Q: What does r²SCAN+rVV10//rev-vdW-DF2 give for the reaction Ir(EtCp)(CO)2* → Ir(CO)2* + (EtCp)* on Ir(111) precovered with 5.6 NH per nm² (1.61 nm² cell) (remark: the same calculation in rev-vdW-DF2 missed its lab check on clean surfaces' barriers; the layer rearranges into a higher form than its reference, and a lower one may exist; an adsorbate's ring lies on the surface, and has nearly left its metal; the layer has a lower arrangement that the search missed; the barrier may be too high, as the path starts above the reactants' lowest state; the search may have missed a lower arrangement of the layer; no saddle, and the path may rise further)?
A: The ΔE_max of the proposed path vs. adsorbed reactant is 0.90 eV.